Within r2SCAN, cadmium pyrophosphate (Cd2P2O7) (C2/m) is found to have a shear modulus of elasticity of 44 GPa and a Young's modulus (Y) of 119 GPa. Pd5GeSb (P4/mmm) was studied in r²SCAN+rVV10, where its V/N equals 16.0 Å^3/atom. The (411) facet of Cu8Ga (I4/mmm) was studied in r²SCAN+rVV10, where its γ_surf equals 1.90 J m-2. Co at an interstitial site in antiperovskite Sc3InN (Pm-3m) was studied in r2SCAN, where its binding energy of an extra cobalt atom to the host lattice equals -2.57 eV, its partial atomic volume of a single added Co atom equals 13.8 Å³ and its change in total magnetization of the cell upon insertion of one Co atom equals 0.00 μB. Within r2SCAN, Ni2MnGa (P4/mmm) is found to have a largest site-resolved magnetic moment of 3.64 μB, a spontaneous magnetization of 1.14 T, a Fermi-level spin polarization magnitude of 15 % and an energy of the lowest non-ferromagnetic order relative to the ferromagnetic state of 41 meV per magnetic atom. When Ni2MnGa (14M martensite) is measured, the saturation magnetisation is 0.603 T (nominal composition). When Ni2MnGa (phase not stated) is measured, the ordered moment is 2.8 μB (for Mn, 100 K, polarised neutron diffraction). A neutral vacant N site in lanthanum tantalum oxynitride (LaTaON2) (Fmmm) (N-rich) was studied in r2SCAN, where its energy of formation equals 2.23 eV. The (100) facet of spinel nickel germanate was studied in r2SCAN, where its ionisation energy equals 6.51 eV. Within r2SCAN, the (001) surface of InSbSe (Pm) is found to have a γ_surf of 0.05 J m-2. SrSc4O6 (Cmcm) was studied in r2SCAN, where its density equals 4.55 g cm⁻³, its energy relative to competing phases equals 78 meV atom⁻¹, its atomisation energy per atom equals 6.61 eV atom⁻¹ and its Fermi-level density of states equals 0.33 per eV per atom. AgSi2P3 (Cc) was studied in r²SCAN+rVV10, where its shear modulus of elasticity equals 48 GPa and its Young's modulus (Y) equals 123 GPa. Within r²SCAN+rVV10, against HSE06's band edges, a P dopant on a Se site in Mg4TeSe2S (P-4m2) is found to have an acceptor energy level EA measured from the top of the valence band of 0.91 eV, an ionisation energy of the defect's deepest level with respect to the closer band edge of 0.91 eV, a defect luminescence band maximum of 1.41 eV and a classical capture barrier of 0.92 eV. Within r2SCAN, BaAlSiH (P3m1) is found to have a V/N of 21.2 Å^3/atom. Fe2GaO6 (P321) was studied in r2SCAN, where its largest site-resolved magnetic moment equals 2.89 μB, its spontaneous magnetization equals 0.00 T, its Fermi-level spin polarization magnitude equals 0.00 % and its energy of the lowest non-ferromagnetic order relative to the ferromagnetic state equals -15 meV per magnetic atom. Within r²SCAN+U, the (01-1-2) facet of Y7InCr8Te8O48 (P-1) (remark: may be polar) is found to have a γ_surf of 1.33 J m-2. Within r2SCAN, Lu31GaO32(O2)16 (Cm) is found to have a total magnetic moment per atom of 0.00 μB per atom. Within G0W0@r²SCAN, with spin-orbit coupling where it matters, averaged at 300 K, over all directions, orthorhombic perovskite zinc metagermanate (start: r²SCAN, carriers: electrons) is found to have a mean effective mass of conduction electrons from one-shot GW of 0.26 m₀. The dilute limit of Au doping in α-tungsten was studied in r2SCAN, where its E_sol(Au_W) equals 2.18 eV, its solution energy of Au on the W site at saturation equals 2.18 eV, its change in supercell volume on replacing one tungsten atom with gold equals 1.5 Å³ and its binding energy E_bind of the Au–vacancy pair (Au on the W sublattice) equals 0.89 eV. A Cu dopant on a Zn site in Ag2ZnIn2S5 (Cm) was studied in r²SCAN, against HSE06's band edges, where its ionisation energy of the defect's deepest level with respect to the closer band edge equals 0.52 eV, its acceptor energy level EA measured from the top of the valence band equals 0.73 eV, its classical capture barrier equals 0.67 eV and its acceptor-related emission peak energy equals 0.59 eV. SrBe2P2 (I4/mmm) was studied in HSE06, where its calculated lowest direct bandgap equals 1.49 eV, its calculated band gap with SOC equals 1.28 eV, its density equals 3.33 g cm⁻³ and its energy relative to competing phases equals -118 meV atom⁻¹. Within the study of a defect (r²SCAN, against HSE06's band edges), a Te dopant on a Ti site in cubic STO (Pm-3m) is found to have an E_f(defect) at EF = (EV + EC)/2 for the most favorable chemical potentials of -1.08 eV. Within r²SCAN+U, FeAs3O6 (Cmc2_1) is found to have a shear modulus of elasticity of 9 GPa and a Young's modulus (Y) of 23 GPa. Within r²SCAN+rVV10, NiSi32 (I-43m) (no spin) is found to have a formation energy from the elements of 0.03 eV atom⁻¹. The (0001) facet of CoNi (R-3m) was studied in r2SCAN, where its adsorption energy E_ads of C at the r2SCAN level equals 2.291 eV, its r2SCAN Ead(CH3) equals 0.30 eV and its ΔE(C*) − ΔE(CH3*) computed with r2SCAN equals 1.99 eV. Within r2SCAN, the (01-12) facet of Ca7Ta12SiO38 (R3) (remark: perhaps lowered by a distortion) is found to have a γ_surf of 0.88 J m-2. Mg2CdO3 (P-3m1) was studied in a search for surface states (r²SCAN), where its surface band gap (semilocal DFT) equals 2.53 eV. Within r²SCAN+rVV10, the (110) facet of Rb2Se2S (Cmc2_1) is found to have a γ_surf of 0.25 J m-2. Within r2SCAN, La4Ni3Ir (Pmm2) is found to have a total magnetic moment per atom of 0.00 μB per atom. FeGe2 (I4/mcm) was studied in PBEsol, where its formation energy from the elements equals -0.15 eV atom⁻¹. Ag3SbSe4 (I-42m) was studied in the study of doping limits (r²SCAN+rVV10, against HSE06's band edges), where its n-type doping limit below the CBM equals 0.09 eV. Within the study of a defect (r²SCAN+rVV10, against HSE06's band edges), Ni at an interstitial site in InGeSe3 (P-31m) is found to have an E_f(defect) at EF = (EV + EC)/2 for the most favorable chemical potentials of 0.60 eV and a formation energy of the interstitial with the Fermi level at midgap, referenced to the pure element of 0.26 eV. Within r2SCAN, LaMgCu2 (P6_3/mmc) is found to have a formation energy from the elements of -0.15 eV atom⁻¹. Within r²SCANh, ordered Mg1.875Zn0.125C (F-43m) is found to have a total magnetic moment per atom of 0.00 μB per atom.